DFT results

r²SCAN gives AsB₃Rh₆ (P2₁/m) a Rh 4d partial density of states at the Fermi level per eV per Rh atom of 0.63, a B 2p partial density of states at the Fermi level per eV per B atom of 0.070, an As 4s partial density of states at the Fermi level per eV per As atom of 0.046 and an As 4p partial density of states at the Fermi level per eV per As atom of 0.24.